Simulation summary

Crystal & Space group & Case & Method & Remark & Result \\
\hline
titanium disilicide & Cmcm & $\mathrm{Ag_{Ti}}$ center, element-rich limits at μ$_i$ = μ$_i$(pure element) or where a vacancy formation energy reaches zero, other compounds neglected & r2SCAN & not checked against measurements & solution energy (Ti-rich, Ag from bulk Ag) 4.54 eV; solution energy (Si-rich, Ag from bulk Ag) 3.13 eV \\
TaN & P-62m & Si on N's site & r2SCAN & not checked against measurements; may not be converged with the cell's size & solution energy (against bulk Si and N2) 6.59 eV \\
interstitial Ag in porous organosilicate glass (SiCOH) (methyl:Si ratio 2:3) & - & charge state +1, E$_F$ at midgap, averaged over the lowest-energy site of each cell & DD-PBE0 on r2SCAN geometries & not checked against measurements; the glass is a bond-switching model & solution energy (against a free Ag atom) -1.35 eV \\
RuAl & Pm-3m & Re on Ru's site, rich limits set by the pure elements or spontaneous vacancies, ignoring other compounds & optB86b-vdW on r2SCAN geometries & not checked against measurements & solution energy (Ru-rich, Re from bulk Re) 1.22 eV; solution energy (Al-rich, Re from bulk Re) -0.04 eV \\
a-CaMgSi$_2$O$_6$ & - & one H2O molecule, lowest-energy site in one cell, centered 2.38 Å from the nearest atom of the pristine glass, shortest contact H–O 1.68 Å & r2SCAN on r2SCAN+rVV10 geometries & not checked against measurements; a learned potential made the glass; bonds of the glass change; for the intact gas, which may also react with the glass & solution energy (from the free gas, negative if bound) -1.10 eV \\